compound & system & method & remark & 4th shortest La···Si contact distance among Si atoms adjacent to La or to its initial position [Å] & k_stretch(La–Si) for the 4th closest Si to La among those adjacent to it or to its initial site [eV/Å²] & d(La–C) for the 3rd–4th closest C atoms among the neighbours of La and of its original site [Å] & k_stretch(La–C) for the 3rd–4th closest C to La among those adjacent to it or to its initial site [eV/Å²] \\
\hline
4H-SiC & La dopant on a C site, polytype 4H, h site of the C sublattice, charge q = -1, relaxed geometry with off-site La & HSE06 hybrid DFT & from a small supercell, whose images affect the defect strongly & 2.72 & 10.4 & 2.73 & 1.1 \\